- vacuum-separated ZrO2 (101) slab containing 6 cation planes and constructed from the tetragonal structure (space group P42/nmc), a × b × c = 3.6 × 3.6 × 5.2 Å for indexing, unterminated, 1 Ce_Zr in a 45 Å² surface cell, dopants in the sub-surface cation layer: r2SCAN+rVV10 (remark: not checked against measurements) effective coordination number averaged over Ce sites 7.8, avg. bond length (Ce) 2.308 Å, mean Ce Bader charge 2.40 e, average change in host bond vectors far from the dopant sites 0.02 Å